HfN (Fm-3m), randomly placed Ta atoms on Hf sites, 2.9 per 100 lattice sites, or 6% of the Hf sites
functional: r²SCAN on PBEsol geometries
DOS at E$_F$: 0.27 states/(eV atom)